Computed values

Compound & Case & Method & Remark & Result \\
\hline
amorphous SiO$_2$ after drying, with exposed, strained Si and a free OH coverage of 1.4 per nm² & reaction BuSH → SBu* + H* (by S-H scission, opening one of the surface's Si-O bonds; BuSH = butanethiol), 1.45 nm² of surface per supercell & rev-vdW-DF2//r2SCAN+rVV10 & r2SCAN+rVV10 missed its lab check on barriers; one patch of a glass that a learned potential made; the slab has a lower form & transition-state energy relative to the adsorbed state 0.44 eV; saddle-point energy relative to the isolated reactants -0.69 eV \\
Si(110) saturated with one H on every outermost Si atom & reaction Si-H* + SiMe3(NMe2) → Si-SiMe3* + HNMe2 (ligand exchange on a hydrogen-ended surface), slab model with a 1.25 nm² lateral cell & rev-vdW-DF2//r2SCAN+rVV10 & not checked against measurements & forward reaction barrier from the adsorbed state 1.56 eV; energy of the transition state above the separated reactants 1.13 eV; reverse barrier from the adsorbed products 1.13 eV; E$_a$,overall incl. desorption (largest energy increase from any state to a later one) 1.56 eV \\